First-principles data

Compound; Symmetry; Method; Magnetic moment [μB/atom]
NaAg4F5; I4/mmm; r2SCAN+rVV10; 0.00